compound & space group & case & functional & remark & result \\
\hline
elementary step Ta(CH$_{2}$)(CH$_{3}$)* + * → Ta(CH$_{3}$)* + CH$_{2}$* on Si-terminated TaSi$_{2}$(10-12) & - & - & harmonic transition-state theory on rev-vdW-DF2 & this method missed its lab check on barriers; the surface itself rearranges & log10 of the backward rate constant in s⁻¹ (300 °C, per site at unit coverages) 4.6 \\
O⁻ formation via the gas-phase ion-pair process LaO + e → O⁻ + La⁺ + e & - & - & r²SCAN-D4//ωB97X-D3(BJ) & not checked against measurements; an atom's spin-orbit lowering may be too small & thermochemical threshold energy at 0 K 11.81 eV \\
the gas-phase dissociative ionization e⁻ + Rh(NH2)(chd) → Rh(NH2) + chd⁺ + 2 e⁻ & - & chd: 1,3-cyclohexadiene & r²SCAN-D4//ωB97X-D3(BJ) & not checked against measurements & thermochemical threshold energy at 0 K 10.98 eV \\
SiHOCH(CH$_{3}$)$_{2}$* → CH$_{3}$CH(CH$_{3}$)O* + SiH* on TiSi$_{2}$(021) (C49, Si-term., a < c < b) & - & - & RPBE//rev-vdW-DF2 & the surface itself rearranges & activation barrier from the adsorbed reactant 0.01 eV \\
reaction Cu(hfac)2* → Cu(CF3C(O)CC(CF3)O)(hfac)* + H* on Al-terminated θ-CuAl2(001) precovered with 2.7 CH3 per nm² & - & 1.83 nm² cell, hfac: hexafluoroacetylacetonate & optB88-vdW//rev-vdW-DF2 & the same calculation in rev-vdW-DF2 missed its lab check on clean surfaces' barriers; the surface itself rearranges; it may split as it lands; the barrier may be too high, as the path starts above the reactants' lowest state & activation barrier from the adsorbed reactant 2.49 eV \\
reactant adduct of the vapor-phase abstraction step BCl$_{3}$ + SiH$_{3}$ → BCl$_{2}$ + SiH$_{3}$Cl & - & doublet state & PBE0-D3(BJ)//ωB97X-D3(BJ) & not checked against measurements & enthalpy at 298 K relative to the separated reactants -36.1 kJ/mol \\
SiBr$_{3}$CH$_{3}$–MoSi$_{2}$(110) adsorption system (tetragonal substrate, molybdenum/silicon surface termination) & - & - & optB88-vdW//rev-vdW-DF2 & the same calculation in rev-vdW-DF2 missed its lab check on binding energies & harmonic free energy of adsorption at 10 Pa (200 °C) -1.00 eV; harmonic free energy of adsorption at 10 Pa (300 °C) -0.73 eV; harmonic free energy of adsorption at 10 Pa (400 °C) -0.47 eV \\
Mg and Nb co-doped wurtzite GaN (16.7% and 8.33% of cation sites, respectively) & - & fully relaxed, single Ga$_{36}$Mg$_{8}$Nb$_{4}$N$_{48}$ SQS & r2SCAN & not checked against measurements & lattice constant a 3.239 Å; lattice constant c 5.214 Å \\
interstitial hydrogen in amorphous indium gallium oxide (In:Ga = 1:2) & - & N = 180 atoms, sample 8 & HSE06 (relaxed in HSE06) + transition-state theory with r²SCAN prefactors & a learned potential made the glass; the activation energy is too high, to judge by measurements & activation energy of the defect's diffusivity (charge +1, 100 to 400 °C) 1.69 eV; log10 of the diffusivity's Arrhenius prefactor in cm²/s (charge +1, 100 to 400 °C) -0.8 \\
Al$_{0.67}$Sc$_{0.33}$N, layered hexagonal, buckling suppressed by constraint, Y dopant on 8.33% of cation sites & - & fully relaxed, single Al$_{28}$Sc$_{16}$Y$_{4}$N$_{48}$ SQS & PBEsol & not checked against measurements & energy relative to the wurtzite phase 56.0 meV per formula unit \\
CO on N-precovered Ru(0001) (5.9 N/nm²) & - & 1.02 nm² surface supercell & rev-vdW-DF2 & - & net Bader charge on the adsorbate -0.16 e; work function change on adsorption 0.12 eV; highest harmonic wavenumber of the adsorbate 1992 cm-1 \\
AlMe3 adsorbed on GaN(0001), with three Cl for every four top Ga atoms & - & intact molecule, surface coverage 0.95 nm^-2 & r²SCAN+rVV10 & not checked against measurements; the slab has an unscreened polarization field; at best metastable, as a reacted form is lower in r2SCAN+rVV10; a bond of the surface opens & adsorption energy (against half a free Al2Me6 molecule) -0.38 eV \\
oxygen vacancy in amorphous gallium–zinc oxide (Ga:Zn atomic ratio 1:1) & - & - & HSE06 (relaxed in HSE06) & a learned potential made the glass; not checked against measurements; the RPA puts such levels lower in energy & standard deviation over samples of the transition level (+2/0, between each charge's most stable site) 0.17 eV \\
formation of Rh(NH$_{2}$)$_{2}$Cl(CO)$_{2}$ from RhCl(CO)$_{2}$ and N$_{2}$H$_{4}$ by gas-phase oxidative addition & - & - & ωB97M-V//ωB97X-D3(BJ) & spin-contaminated & Eckart tunneling factor at the highest transition state (100 °C) 1.3; Eckart tunneling factor at the highest transition state (200 °C) 1.2; Eckart tunneling factor at the highest transition state (300 °C) 1.1; Eckart tunneling factor at the highest transition state (400 °C) 1.1 \\
first transition state in the aqueous cleavage of the Si-C bond of Si(OH)3-C2H5 (a cluster model of a low-k film, as made or after a plasma) by HF & - & 3 further explicit waters, etchant at 1 mol/L, associative path; at this point: Si-F forms and H transfer & B3LYP-D4/C-PCM & - & Si-C distance (bond to the leaving group) 1.865 Å; magnitude of the imaginary frequency 225 cm-1; Si-F distance (forming bond) 2.208 Å; angle between the forming bond and the bond to the leaving group 82 degrees \\
one Ar atom on free-standing monolayer 1H-MoS2 with one Mo vacancy & - & - & r²SCAN+rVV10 & r2SCAN+rVV10 missed its lab check on the few such cases measured; a lower site may be missing & barrier to pass through the sheet from its physisorption well 4.30 eV \\
isolated Cl⁰–Hg⁰ atom pair & - & head-on impact, CM-frame energies, lowest electronic state obtained & scalar-relativistic Hartree-Fock & not checked against measurements & distance of closest approach (at 1000 eV) 0.616 Å; distance of closest approach (at 3000 eV) 0.4311 Å \\
clean RuAl(110) surface & - & O atom (bonded to Mo, and to Al and 2 Ru of the surface) of intact adsorbed MoOCl4, θ = 1.00 nm⁻² & r²SCAN ΔSCF on r²SCAN+rVV10 geometries & not checked against measurements; at best metastable, as a reacted form is lower & core-level O 1s binding-energy shift (relative to O bonded to Mo in gaseous MoOCl4, after adding the adsorbate-free surface's work function) -3.25 eV; initial-state part of the O 1s shift (relative to O bonded to Mo in gaseous MoOCl4, after adding the adsorbate-free surface's work function) -0.85 eV; final-state (screening) part of the O 1s shift (relative to O bonded to Mo in gaseous MoOCl4, after adding the adsorbate-free surface's work function) -2.40 eV \\
wurtzite AlN with C on 2.08% of the anion sites and O on 2.08% of the anion sites & - & stress-free, Al48CN46O cell & PBEsol & not checked against measurements & lattice constant a 3.119 Å; lattice constant c 4.985 Å \\
short-circuited V(001)/BaTiO$_{3}$(001)/V(001) capacitor with a tetragonal P4mm film & - & TiO$_{2}$-terminated film of 17 cation planes, bcc V electrodes coherently strained to the film, sharp interfaces, monodomain & r²SCAN+rVV10 & not checked against measurements; the electrode is strained by up to 5.9% & out-of-plane strain in the film's middle (relative to the bulk at the same in-plane lattice) -0.2 % \\
initially bare Au(100), after adsorbing 17.8 Br per nm² & - & 1.34 nm² cell & r²SCAN+rVV10 & a rebuilt layer, which a real surface needn't reach; from a provisional projection & mean Br-Au ICOHP (added Br bonded to 2 Au, with at least one of those over 0.6 Å above it) -1.74 eV; mean Br-Au bond order ICOBI (added Br bonded to 2 Au, with at least one of those over 0.6 Å above it) 0.29 \\
gas-phase reaction AlH2(SH) → AlH2 + SH & - & - & ωB97M(2)//PBE0-D3(BJ) & not checked against measurements & bond dissociation enthalpy at 298 K 407.8 kJ/mol \\
one Fe atom on free-standing monolayer 1H-WS2 with one S vacancy in the upper face & - & at the transition state for passing through & r²SCAN+rVV10 & - & height above the sheet's mid-plane -0.26 Å; Bader charge of Fe 0.38 e; Hirshfeld moment of Fe 1.67 μB; net spin moment 2 μB; shortest Fe-W distance 2.20 Å; shortest Fe-S distance 2.25 Å \\
V_O + 2 H near the a-HfO$_{2}$/a-InGaZn$_{4}$O$_{7}$ interface & - & 6.7 angstroms inside the InGaZn$_{4}$O$_{7}$ (amorphous) from interface 1 & HSE06 & one site in one model; shallow levels aren't counted; the passivant doesn't stay bonded at the defect; includes a wider rearrangement of the stack & stable charge across the gap of amorphous InGaZn4O7 4 e \\
the reaction HI* → H* + I* on Si-terminated tetragonal WSi2(112) & - & - & RPBE//rev-vdW-DF2 & not checked against measurements & reaction energy (each species adsorbed separately) -1.87 eV \\
Si(100)-(2×1) with the dangling bond of every dimer atom saturated by one H & - & surface Si atom (bonded to H and 2 Si, and to Cl of the adsorbate; 0.1 Å above the adsorbate-free surface's top heavy atom) beside reacted ClF3 (split into Cl (on Si) and 3 × F (on Si)), θ = 0.85 nm⁻² & r²SCAN ΔSCF on r²SCAN+rVV10 geometries & other products may be lower & core-level Si 2p3/2 binding energy (from the vacuum level of the adsorbate-free surface, calibrated to one measured line) 104.97 eV; core-level Si 2p3/2 binding-energy shift (relative to the substrate's own line) 1.12 eV; initial-state part of the Si 2p3/2 shift (relative to the substrate's own line) 0.60 eV; final-state (screening) part of the Si 2p3/2 shift (relative to the substrate's own line) 0.52 eV \\
one Pd atom on free-standing monolayer 1H-WSe2 with O in place of one Se of the upper face & - & where it lands from above & r²SCAN+rVV10 & - & Bader charge of Pd 0.10 e; Hirshfeld moment of Pd 0.00 μB; net spin moment 0 μB; shortest Pd-Se distance 2.40 Å; shortest Pd-W distance 2.82 Å \\
Mg & P63/mmc & slip by 1/3[-12-10] on (10-11) & r2SCAN & - & slip vector length 3.180 Å \\
sapphire (Al$_{2}$O$_{3}$) & - & C in an interstitial position, total magnetic moment 0 μB for q = +4 and 1 μB for q = +3, metastable configuration at q = +4 & HSE06 + one-dimensional multiphonon theory & the same atoms are lower as another defect; an unsure charge correction; the repulsion is overstated; such values missed their lab check badly, and real capture can be far faster & direct multiphonon capture cross-section at 300 K (hole capture at charge +3) 4.3e-23 cm²; direct multiphonon capture cross-section at 450 K (hole capture at charge +3) 4.3e-22 cm²; direct multiphonon capture coefficient at 300 K (hole capture at charge +3) 3.4e-16 cm³/s; activation energy of the capture cross-section near 300 K (hole capture at charge +3) 0.16 eV \\
polar Pca2_1 Hf$_{0.5}$Zr$_{0.5}$O$_{2}$(001) slab between the (110) faces of two molybdenum electrodes shorted together & - & 8 cation planes thick, ordered alloy, bcc Mo strained to fit the film, abrupt single-domain model, polarization counted from cubic fluorite, with 1/2 O removed and 1/2 N added for each outermost cation at its top interface, polarized toward the top interface & PBEsol on r²SCAN+rVV10 geometries & not checked against measurements & out-of-plane electric field in the film (negative if it opposes the polarization) -1.3 MV/cm \\
hydroxylated monoclinic HfO$_{2}$(-111) surface (2.3 terminal OH/nm², 2.3 bridging OH/nm²) & - & C atom (bonded to 3 H and Hf) of intact adsorbed Hf(MeCp)2Me(OMe), θ = 0.76 nm⁻² & HSE06 ΔSCF on r²SCAN+rVV10 geometries & its lab check passed, but had no case like this & core-level C 1s binding energy (from the vacuum level of the adsorbate-free surface, calibrated to one measured line) 287.70 eV \\
hydroxylated (101) face of α-cristobalite SiO$_{2}$ with 4.9 OH nm⁻² present as single silanols & - & band of the bend of OH bonded to Hf and Si (mixed with the bend of OH bonded to Si; motion of the slab's own bonds; the higher in wavenumber of 2 such; 2 modes per cell) at the reacting site before the step Hf-O-H* + ZrCl4 → Hf-O-ZrCl3* + HCl (earlier: HfCl4 binds at O-H and loses Cl as HCl, then H2O replaces the grafted group's Cl with OH, releasing HCl (three times)), 1.6 nm² supercell & rev-vdW-DF2 & not checked against measurements & infrared intensity (per cell, field normal to the surface) 18 km/mol \\